Simulation summary

Al2As3Ga2P in Fmm2, #42 by r²SCAN => transverse speed of sound in a polycrystal 3.384 km/s, elastic Debye temperature 397.8 K
AlB3P4, sheet by GGA-PBEsol => ionization potential 5.27 eV
ThRhGa intermetallic in P-62m, #189 by r²SCAN => volume 20.3 Å³/atom
As2CdSi in R3m, #160, (11-20)-oriented surface, 8.3 Å film by LDA (remark: doubtful: it includes the strain energy of another functional's geometry) => surface energy 0.43 J/m2